First-principles data

Within r²SCAN, orthorhombic InCu$_{5}$Sc$_{6}$ (Cmmm, No. 65) is found to have a spectral position of the reflectivity minimum of 500 nm and a reflectivity at the dip wavelength of 35 %.

Within r²SCAN, Ag2ZnAl (Cm) is found to have a spectral position of the reflectivity minimum of 710 nm and a reflectivity at the dip wavelength of 64 %.